Computed values

* amorphous InGaZnO4 cooled from the melt at 3 K/ps, O atom (bonded to 1 In, 2 Ga and 1 Zn; 3.11 Å from the defect) at an O vacancy (charge 0; the missing O was bonded to 2 In and 1 Ga; nearest metals Ga at 1.5 Å, In at 1.8 Å, In at 2.4 Å, Zn at 3.2 Å and Zn at 3.2 Å): r²SCAN (remark: not checked against measurements; a learned potential made the glass; with the core hole its sign may differ) initial-state ΔBE(O 1s) vs. the O mean in the defect-free film 0.71 eV, initial-state O 1s core-level binding energy shift relative to the same atom in the defect-free structure -0.15 eV
* amorphous phase of In-Ga-Zn-O with 4:2:3 cation stoichiometry, O atom (bonded to 2 In and 1 Ga; to 2 In, 1 Ga and 1 Zn without the defect; 2.27 Å from the defect) at an O vacancy (charge +2; the missing O was bonded to 2 In, 1 Ga and 1 Zn; nearest metals Zn at 2.0 Å, In at 2.3 Å, In at 2.4 Å, Ga at 2.5 Å and Ga at 2.7 Å): r²SCAN (remark: not checked against measurements; a learned potential made the glass; without the cell's charged background, about 0.2 eV higher per unit of positive charge; with the core hole its sign may differ) initial-state ΔBE(O 1s) vs. the O mean in the defect-free film 0.11 eV, initial-state O 1s core-level binding energy shift relative to the same atom in the defect-free structure -0.18 eV